Computed values

crystal & symmetry & observed & theory & result \\
\hline
Co5Ir3P4 & P-4m2 & - & r2SCAN & density ρ 11.13 g/cm³; energy above the convex hull of competing phases 16 meV atom⁻¹; atomisation energy per atom 5.33 eV atom⁻¹; electronic density of states at the Fermi level N(EF) 0.37 per eV per atom \\
As2MoRu2Ti & P2_1/m & - & r2SCAN & density ρ 9.25 g/cm³; energy above the convex hull of competing phases 38 meV atom⁻¹; atomisation energy per atom 5.25 eV atom⁻¹; electronic density of states at the Fermi level N(EF) 0.39 per eV per atom \\
ordered Na0.2Li0.8 & R-3m & - & LDA & density ρ 0.77 g/cm³; electronic density of states at the Fermi level N(EF) 0.49 per eV per atom \\
AsCa6GaO2 & Fm-3m & - & r2SCAN & density ρ 3.30 g/cm³; energy above the convex hull of competing phases 24 meV atom⁻¹; atomisation energy per atom 4.14 eV atom⁻¹; electronic density of states at the Fermi level N(EF) 0.01 per eV per atom \\
Pt2Si & I4/mmm & density 15.196 g/cm³ (α, ZrH2 type, at 34 at.% Si, X-ray density) & r2SCAN & density ρ 14.99 g/cm³; atomisation energy per atom 6.11 eV atom⁻¹; electronic density of states at the Fermi level N(EF) 0.235 per eV per atom \\
O3PTl & P2_1/c & - & r2SCAN & density ρ 5.74 g/cm³; energy above the convex hull of competing phases -102 meV atom⁻¹; atomisation energy per atom 4.78 eV atom⁻¹ \\
HfPdS4 & P-3m1 & - & r2SCAN+rVV10 & density ρ 5.56 g/cm³; energy above the convex hull of competing phases 70 meV atom⁻¹; atomisation energy per atom 4.92 eV atom⁻¹ \\
NbO-type NW & - & NW (phase not stated): density 15940 kg/m³ & r2SCAN & density ρ 14.29 g/cm³; energy above the convex hull of competing phases -14 meV atom⁻¹; atomisation energy per atom 6.86 eV atom⁻¹; electronic density of states at the Fermi level N(EF) 0.26 per eV per atom \\
As3GeZr2 & Pmc2_1 & - & r2SCAN & density ρ 6.98 g/cm³; energy above the convex hull of competing phases 25 meV atom⁻¹; atomisation energy per atom 4.88 eV atom⁻¹; electronic density of states at the Fermi level N(EF) 0.21 per eV per atom \\
BiF4Tl & P4/mmm & - & r2SCAN & density ρ 7.70 g/cm³; energy above the convex hull of competing phases 39 meV atom⁻¹; atomisation energy per atom 3.67 eV atom⁻¹ \\
AuPtZr & I4mm & - & r2SCAN & density ρ 14.82 g/cm³; energy above the convex hull of competing phases 16 meV atom⁻¹; atomisation energy per atom 5.89 eV atom⁻¹; electronic density of states at the Fermi level N(EF) 0.35 per eV per atom \\
Zr3I2Cl & Cm & - & optB86b-vdW & density ρ 5.72 g/cm³; energy above the convex hull of competing phases 50 meV atom⁻¹; electronic density of states at the Fermi level N(EF) 0.17 per eV per atom \\